DFT results

| formula | space group | system | method | remark | result |
|---|---|---|---|---|---|
| the Σ5 (310)[001] symmetric tilt grain boundary in bcc Mo | - | pulled along its normal at 0 K with the lateral lattice held, 52-site bicrystal 5.2 Å across at its narrowest with boundaries 13 Å apart, 450 eV cutoff | DFT-r2SCAN | not checked against measurements; usually a few % past an instability | ideal tensile strength (the highest normal stress) 30.9 GPa |
| PtAl2 | Fm-3m | fluorite-type structure, in tension along [110], other stresses relaxed | DFT-PBEsol | the same calculation in r2SCAN missed its lab check; in r2SCAN an instability sets in before the peak; the crystal gives way abruptly | ideal tensile strength (first peak of the true stress) 23.2 GPa |
| Bi substituting for Cu at the Σ5 (310)[001] symmetric tilt grain boundary in fcc Cu | - | one Bi atom per 0.20 nm² of boundary, pulled along its normal at 0 K with the lateral lattice held, 40-site bicrystal 3.6 Å across at its narrowest with boundaries 12 Å apart | DFT-PBEsol | not checked against measurements; usually a few % past an instability | ideal tensile strength (the highest normal stress) 13.4 GPa |
| GaP | F-43m | in tension along [100], other stresses relaxed | DFT-r2SCAN | this method missed its lab check | ideal tensile strength (first peak of the true stress) 28.3 GPa; ratio of the ideal strength to the Young's modulus 0.269 |
| Si | Fd-3m | ordered alloy with Ge on 1 of 32 Si sites, neutral Si31Ge cell of symmetry I-43m, in tension along [111], other stresses relaxed | DFT-r2SCAN | not checked against measurements; earlier instabilities weren't tested | ideal tensile strength (first peak of the true stress) 21.1 GPa; engineering tensile strain at the peak stress 17.5 %; change in the ideal tensile strength from the pure host's -1.2 % |
| trisilicon tetranitride (Si3N4) | P63/m | β-Si3N4-type structure, in tension along [2-1-10], other stresses relaxed | HSE06 on r2SCAN geometries | the same calculation in r2SCAN missed its lab check | ideal tensile strength (estimated at r2SCAN's peak strain) 61.6 GPa |
| SiC | F-43m | in tension along [100], other stresses relaxed | HSE06 on r2SCAN geometries | the same calculation in r2SCAN missed its lab check | ideal tensile strength (estimated at r2SCAN's peak strain) 106.6 GPa |
| elemental ruthenium (Ru) | Fm-3m | in tension along [111], other stresses relaxed | DFT-r2SCAN | this method missed its lab check; in r2SCAN an instability sets in before the peak | ideal tensile strength (first peak of the true stress) 52.0 GPa; ratio of the ideal strength to the Young's modulus 0.085 |